Calculated properties

Within PBEsol, half-Heusler LiZnP (+2.25% [110] uniaxial strain, lateral dimensions fixed) is found to have a minimum optical phonon frequency ω_min at the Γ point (imaginary modes negative) of 215.4 cm^-1, a direction-averaged optical dielectric constant of 10.13 and a directionally averaged long-wavelength refractive index of 3.183. Within PBE, NaP₂BiSe₆ (P2₁, #4) (under biaxial strain of +1% in the (001) plane) is found to have a cell volume per atom of 27 Å3/atom. In3Al3As3Bi2Sb (Cm) was studied in PBE, where its density ρ equals 5.369 g/cm^3, its average nearest-neighbor distance equals 2.666 Å, its unit cell dimension a equals 7.618 Å, its b-axis lattice constant equals 13.20 Å, its unit-cell parameter c equals 7.749 Å and its conventional-cell β equals 109.1 degrees. CsBrF (I4/mmm, #139) (under biaxial strain of +0.75% in the (001) plane) was studied in PBEsol, where its E(ε) − E(0) equals 0.153 meV per atom and its mean biaxial stress (tension positive) equals 0.242 GPa.